Computed values

the La-Au-Cu compound LaAuCu2 (#63) was studied in SevenNet-l3i5 (machine-learned potential) (remark: without LO-TO splitting), where its highest phonon wavenumber at q = 0 (without LO–TO splitting) equals 208 1/cm. Within DFT (r2SCAN), beta-manganese pyrovanadate ((001) in-plane biaxial strain of -0.8%) (remark: without LO-TO splitting) is found to have a highest phonon wavenumber at q = 0 (without LO–TO splitting) of 819 1/cm. cadmium scandium tin oxide (CdSc2SnO6) (#146) was studied in SevenNet-l3i5 (machine-learned potential) (remark: without LO-TO splitting), where its highest phonon wavenumber at q = 0 (without LO–TO splitting) equals 610 1/cm. Within DFT-PBEsol, sodium scandium lead oxide (NaScPb2O6) (#146) (remark: without LO-TO splitting) is found to have a highest phonon wavenumber at q = 0 (without LO–TO splitting) of 565 1/cm.